First-principles data

- Al substituting for W at the coincidence interface of tetragonal WSi2(110) with Si-terminated 3C-SiC(111), one solute atom per 0.71 nm², matched at 4:9 surface cells, rotated by 0.2°, SiC strained by -1.7% and -2.5%: RPBE (remark: the same calculation in r2SCAN missed its lab check; an idealized interface, with no sites tried inside the SiC) solute-induced change in the work of separation per solute atom in the Rice-Wang model, solute on the WSi2 side after fracture (negative = embrittling) -1.34 eV
- perovskite BaZrO3 supercell of 8 formula units with 2 Ba replaced by La and another 1 Ba removed, lowest arrangement found, stress-free, space group Pm, pseudocubic axes a ≤ b ≤ c: LDA (remark: not checked against measurements; the cell is polar, so this may be a frozen ferroelectric's response; includes local shifts around the defects) ionic polarization calculated from formal charges 7.3 μC/cm²
- polar orthorhombic (Pca21) HfO2 with Al on 6.25% of the cation sites and Ta on 6.25% of the cation sites, (001) film at -2% biaxial strain, one quasi-random Hf28Al2Ta2O64 cell, uniform polarization reversal through the tetragonal structure: r²SCAN (remark: not checked against measurements) energy barrier to polarisation reversal, ΔEb 71.4 meV per formula unit, relative energy of the reversed state (initial state = 0, dopants not redistributed) 2.0 meV per formula unit, Ps along c (ΔP/2) 54.8 μC/cm²
- 4H-silicon carbide, B(Si)–Sc(Si) center, 4H polytype, charge -1, spin 1/2, on the hexagonal site of Si and the quasi-cubic site of Si, about Cs symmetry, nucleus: C with 4 Si at 1.87 to 1.90 Å, 2.81 Å from the atom with the most spin, mean of 2 alike: r²SCAN on HSE06 geometries net spin within the atom's Voronoi cell 0.050 electrons
- decomposition of SiH3N(CH3)2* to N(CH3)2* + SiH3* on t-MoSi2(112) with Si termination and a precoverage of 14.5 F/nm², 1.24 nm² cell: RPBE//rev-vdW-DF2 (remark: the surface itself rearranges; the layer has a lower arrangement that the search missed; the barrier may be too high, as the path starts above the reactants' lowest state; the layer rearranges into a higher form than its reference, and a lower one may exist; may include a further rebuilding of the surface; the reactant is unbound in this method, so this means little) forward barrier Ea,fwd, referenced to the adsorbed reactant 3.79 eV
- α-cristobalite SiO2(101) surface with 4.9 single silanol groups per nm², band of the O-H stretch of weakly hydrogen-bonded OH bonded to Si (one mode per cell) at the reacting site after the step O-SiMe3* + GaMe3 → O-GaMe2* + SiMe4 (earlier: SiMe3(NMe2) binds at O-H and loses NMe2 as HNMe2), 1.6 nm² cell: GGA-PBEsol (remark: not checked against measurements; the product may have lower forms; rough, from few k-points) IR intensity per cell summed over both in-plane directions 15 km/mol
- Ti5Si3 (space group P63/mcm), Cr on Si's site: PBEsol on r²SCAN geometries (remark: not checked against measurements) defect formation energy of dissolved Cr, chemical potentials fixed by bulk Cr and bulk Si 3.22 eV
- adjacent carbon substituents on two sulfur sites of the same plane in free-standing monolayer 2H-WS2: dielectric-dependent range-separated hybrid r²SCAN (remark: a charge is only barely stable) most stable charge state for EF at midgap 0.00 e, largest stable q (signed) 1 e, lowest stable charge state -2 e
- AlN (0001) face with adsorbed fluorine (F/top-layer Al atomic ratio = 0.75), Cl atom (bonded to Al) of intact adsorbed AlCl3, coverage 1.00 per nm²: r²SCAN on r²SCAN+rVV10 geometries (remark: the slab has an unscreened polarization field; partly dissociated, with a bond stretched by over 18%; at best metastable, as a reacted form is lower; a bond of the surface opens) ground-state Bader charge of Cl -0.75 e, QTAIM charge of Cl in the presence of the core hole, including the hole's charge 0.08 e, ΔN_Bader of the adsorbate (core-hole state minus ground state, overestimates charge transfer) 0.12
- V2AlC (space group P63/mmc), O migration by the interstitial mechanism: RPBE on rescaled r²SCAN geometries (remark: not checked against measurements) activation barrier for 3D migration neglecting zero-point vibrational energy 5.24 eV, 3D diffusion barrier with r2SCAN zero-point correction 5.23 eV
- the reaction HCOOH* → HCO* + OH* on Ru(10-15) precovered with 2.4 Me-amd per nm², 1.69 nm² cell, Me-amd: N,N'-dimethylacetamidinate: RPBE//rev-vdW-DF2 (remark: the clean surface's cell may differ in width) change in apparent activation energy relative to the clean surface, both measured from the gas phase 0.94 eV
- Si-O bond breaking by HF(aq) in SiO2 modeled as a Si(OH)2F-OSi(OH)3 cluster, 6 further explicit waters, etchant at 1 mol/L, associative path: ωB97M-V/SMD//B3LYP-D4 (remark: this method missed its lab check) gas-phase electronic contribution to ΔG‡ at 25 °C -37.4 kJ/mol, continuum solvation contribution to the Gibbs energy of activation at 25 °C -12.0 kJ/mol, ΔZPVE term in ΔG‡ (25 °C) 17.4 kJ/mol, thermal enthalpy contribution to ΔG‡ at 25 °C -6.6 kJ/mol, contribution of the entropy of activation to ΔG‡ at 25 °C (−TΔS‡) 69.5 kJ/mol
- regular germanium-germanium bond near the interface of GeO2 on Ge(001), 1.1 Å into the Ge from interface 1, total charge 0, reaction: Ge-Ge + HCl → Ge-Cl + H-Ge: r²SCAN + transition-state theory with a kT/h prefactor (remark: one path at one site in one model; may include a change elsewhere in the stack; an end point may not be fully relaxed; the path dips below its end; not checked against measurements) log10 of the ZPE-corrected reverse rate constant in s⁻¹ at 125 °C 7.1, log10 of the ZPE-corrected reverse rate constant in s⁻¹ at 400 °C 9.7
- adsorbed CH3C(CH2)CH3 on the Si-terminated (110) surface of Mo3Si at a preadsorbed Si coverage of 14.8 atoms nm⁻², 1.35 nm² cell: optB88-vdW//rev-vdW-DF2 (remark: the same calculation in rev-vdW-DF2 missed its lab check on clean surfaces; the surface itself rearranges; the layer rearranges into a higher form than its reference, and a lower one may exist; an adsorbed state may be short-lived; the layer has a lower arrangement that the search missed; it binds differently on the clean surface) adsorption energy difference from the bare surface (positive if weaker) -1.20 eV
- ditungsten carbide (space group P-31m), chlorine diffusing interstitially, at the highest saddle for diffusion within the (001) plane, Cl next to 6 W and 5 C: r²SCAN minimum Cl-W distance 2.38 Å, minimum Cl-C distance 2.56 Å, distance from Cl to the nearest ideal W lattice site 2.11 Å, Cl hop length 2.13 Å
- platinum dialuminide (space group Fm-3m), copper diffusion via vacancies, on Al's site, paired with a vacancy of Al: PBEsol on r²SCAN geometries (remark: the same calculation in r2SCAN missed its lab check) Q at fixed vacancy concentration 0.89 eV
- copper dialuminide (space group I4/mcm), freestanding 1.1 nm thick membrane with (100) surface orientation, made, 11 atomic layers, both faces Al-terminated and cut 1.09 Å above the next Al layer, with 3.5 Cl atoms/nm² adsorbed in an ordered layer on the top face: r²SCAN (remark: partly reconstructed from the ideal cut) adsorbate height h_Cl measured from the film's topmost atom 2.07 Å, shortest Cl(ads)–Al interatomic distance 2.12 Å
- zirconium disilicide (space group Cmcm), vacancy-mediated silicon self-diffusion, self-diffusion, axes c < a < b: optB86b-vdW on r²SCAN geometries (remark: not checked against measurements; activation energies built on it missed their lab check) Em along [001] 1.13 eV, upper bound on the migration barrier for three-dimensional diffusion 1.54 eV
- amorphous In-Ga-Zn oxide (In:Ga:Zn = 3:2:1), O atom (bonded to 2 In and 1 Ga; to 2 In, 1 Ga and 1 Zn without the defect; 2.59 Å from the defect) at an O vacancy holding one H (charge -1; as H on metal; the missing O was bonded to 1 In, 1 Ga and 1 Zn; nearest metals In at 1.7 Å, Ga at 1.8 Å, Ga at 2.7 Å, Ga at 3.1 Å and In at 3.7 Å): HSE06 on r²SCAN geometries (remark: such values missed their lab check; a learned potential made the glass; metals trap two of the electrons, and in HSE06 such forms are almost never as stable as charge +1; includes a lasting rearrangement of the glass) ¹⁷O quadrupolar coupling constant C_Q 4.94 MHz
- OOH(ads) on Ir(111) with an initial EtCp coverage of 1.9 per nm², 1.61 nm² cell: r²SCAN+rVV10//rev-vdW-DF2 (remark: the same calculation in rev-vdW-DF2 missed its lab check on clean surfaces; an adsorbed state may be short-lived) ΔEf [H2O(g)/H2(g) reference] 3.12 eV
- polar orthorhombic hafnium oxide (space group Pca21), Sc(Hf)–Si(Hf) center, charge -2, spin 1/2, about C1 symmetry, nucleus: Hf with 7 O at 2.09 to 2.23 Å, 3.32 Å from the atom with the most spin: r²SCAN on HSE06 geometries (remark: the electron may be partly the host's own) net spin within the atom's Voronoi cell 0.005 electrons
- (001)-cut slab of alpha-PbO2-type SnO2 (Pbcn) with 2 cationic layers and vacuum on both sides, indexed on a 4.7 × 5.7 × 5.2 Å cell, bare: LDA on r²SCAN+rVV10 geometries (remark: not checked against measurements; the film left that phase as it relaxed, and what it became depends on the search) surface excess energy per unit area relative to the parent crystal, averaged over both sides 1.639 J m-2, energy difference ΔE relative to the bulk tetragonal rutile (P42/mnm) phase 1421.3 meV per cation, vacuum-level difference ΔE_vac between the two sides (absolute value) 0.00 eV
- bare CoSi2(111), ending in a Si-Co-Si trilayer, Br atom (bonded to Ti; one of 2 alike) of intact adsorbed TiBr4, coverage 0.91 per nm²: r²SCAN ΔSCF on r²SCAN+rVV10 geometries (remark: not checked against measurements; partly dissociated, with a bond stretched by over 18%; at best metastable, as a reacted form is lower) Br 3d5/2 binding energy shift relative to Br bonded to Ti in gas-phase TiBr4 (work function of the adsorbate-free surface added) -2.20 eV, Br 3d5/2 BE shift, initial-state part (adsorbate-free surface WF added, reference: Br bonded to Ti in gas-phase TiBr4) -0.15 eV, electronic relaxation part of the work-function-corrected bromine 3d5/2 XPS shift vs. Br attached to Ti in TiBr4 vapour (Φ of the adsorbate-free surface added) -2.05 eV
- β-Ga2O3 (space group C2/m), Mo on Ga's site, charge +1, spin 1, on the Ga site with 6 O at a mean 2.00 Å, about C1 symmetry, nucleus: Mo with 6 O at 1.94 to 2.11 Å, part of the defect and with the most spin: HSE06 net spin within the atom's Voronoi cell 1.624 electrons, net s-electron spin within the atom's projector augmented-wave sphere 0.007 electrons, PAW-sphere p spin population of the atom -0.001 electrons, d-projected spin magnetization within the atom's PAW sphere 1.498 electrons, f-electron spin density integrated over the atomic PAW sphere 0.002 electrons
- amorphous indium-gallium oxide (1:5 In:Ga), O atom (of a hydroxyl; neighbours Ga at 1.90 Å (which has 4 O), In at 2.27 Å (6 O), In at 2.35 Å (6 O); H at 0.972 Å; 0.97 Å from the defect) at interstitial H (charge +1; as a hydroxyl; nearest metals Ga at 2.3 Å, In at 2.6 Å, Ga at 2.7 Å, In at 2.9 Å and In at 2.9 Å): r²SCAN (remark: not checked against measurements; a learned potential made the glass; without the cell's charged background, about 0.2 eV higher per unit of positive charge; with the core hole its sign may differ) initial-state chemical shift of the O 1s binding energy from its mean in the defect-free film 1.24 eV, O 1s binding energy shift in the initial-state approximation, relative to the same atom without the defect 1.50 eV
- amorphous In-Ga-Zn oxide (In:Ga:Zn = 1:4:1), defect-free, quenched sample 3: HSE06 ΔSCF on r²SCAN geometries (remark: such values missed their lab check; a learned potential made the glass) shift in mean XPS binding energy difference (O 1s − In 3d), referenced to crystalline In2O3 0.18 eV, shift in mean XPS binding energy difference (O 1s − Ga 2p), referenced to crystalline β-phase Ga2O3 -0.14 eV, shift in mean XPS binding energy difference (O 1s − Zn 2p), referenced to crystalline ZnO -0.18 eV
- germanium-I, Nb(Ge), in its lowest form at each charge: r²SCAN principal value of the isotropic elastic dipole tensor, P, for q = -1 and EF = E_VBM (positive = expansive) 4.7 eV
- substrate-free Hf0.5Zr0.5O2 film 6 cation layers thick, cut parallel to the (001) plane of the monoclinic P21/c crystal, Hf and Zr in alternate planes, 2×1 cell, bare, doped with 2 In for Hf and 1 O vacancy per 53 Å² cell, dopants in the middle layers: one-shot HSE06 on r²SCAN+rVV10 orbitals and geometries (remark: not checked against measurements) E_sol per In (bixbyite In2O3 → monoclinic HfO2) 0.899 eV per In
- β-phase Si3N4 (0001) surface functionalized with NH2 at 6.0 groups/nm² and NH at 6.0 groups/nm², etch step (*N)2(*NH)Ti(NH2) + HF(g) → (*N)2(*NH)TiF + NH3(g) (HF replacing NH2; Ti in place of the reacting Si atom), 1.50 nm² cell: HSE06-D3(BJ)//r²SCAN+rVV10 (remark: the saddle covers only a later part of the step) theoretical gap between the highest occupied and lowest unoccupied levels of the thin slab at the TS, including surface states 3.79 eV
- 2H-tungsten diselenide, O(Se)–P(Se) center, 2H polytype, at the measured lattice, charge 0, C1 symmetry, local vibrational mode: the 2nd highest of 7: r²SCAN isotopic shift in harmonic frequency when the defect's ¹⁶O is replaced by ¹⁸O -27.0 cm-1
- amorphous 1:2:1 indium-gallium-zinc oxide, Zn atom (bonded to 4 O at 1.92 to 2.09 Å), defect-free, quenched sample 7: LAK on r²SCAN geometries (remark: such values missed their lab check; a learned potential made the glass) C_Q (e²qQ/h) of ⁶⁷Zn -22.7 MHz
- O vacancy with added F near the interface of nitrided SiO2 on the polar faces of 4H-SiC, 0.6 Å into the amorphous SiO2 from interface 2, the C face, (000-1), of 4H-SiC against nitrided SiO2: TASK (remark: one site in one model; shallow levels aren't counted; its depth differs with its charge) thermodynamically stable charge state with the Fermi level at the 4H-SiC CBM -1 e